Simulation summary

Task: estimate the DFT-r2SCAN result for the (112) surface of V2Fe4BeSi in P4/mmm (no spin).
Answer: E_surf 3.4 J m⁻²

Task: estimate the r2SCAN+rVV10 result for the (110) surface of Li6SbN in Cmme.
Answer: E_surf 0.5 J m⁻²

Q: What does DFT-r2SCAN give for the CsNbN₂ (110) surface in Fd3̄m?
A: The E_surf is 1.3 J m⁻².

Q: What does DFT-r2SCAN give for the (0001) surface of ScVO3 in R-3?
A: The E_surf is 1.7 J m⁻².

Q: What does DFT-r2SCAN give for the NbWMn₄ (101̄1) surface in P6₃mc?
A: The E_surf is 2.5 J m⁻².

Q: What does DFT-r2SCAN give for the V₂Cr₂C₃ (101̄7) surface in R3̄m?
A: The E_surf is 1.7 J m⁻².

Q: What does DFT-r2SCAN give for the rock-salt VH (111) surface?
A: The E_surf is 0.8 J m⁻².

Task: estimate the r2SCAN+rVV10 result for the NO₂ (211) surface in Pnma (remark: perhaps lowered by a distortion).
Answer: E_surf 0.2 J m⁻²